First-principles data

- ordered Mg0.25Zn0.25Cd0.5Te0.25Se0.75 [Cm, no. 8]: r²SCAN formation energy from the elements -0.9 eV per atom
- HfZr2VN4 [P2/m, no. 10]: r²SCAN formation energy from the elements -1.8 eV per atom